DFT results

r2SCAN shifted to the HSE06 gap predicts that Na2AuP (Cmcm) has a n (E ∥ a, λ = 589 nm) of 2.81, a n$_{b}$(589 nm) of 3.52 and an index of refraction along c at a wavelength of 589 nm of 1.54.
r2SCAN shifted to the HSE06 gap gives K$_{4}$CrO$_{4}$(NO$_{3}$)$_{2}$ (P2$_{1}$/c) a n(589 nm) at 7° from the a axis of 1.67, a n$_{b}$(589 nm) of 1.72 and a 589 nm index of refraction with vibration direction nearly normal to (001) of 1.74.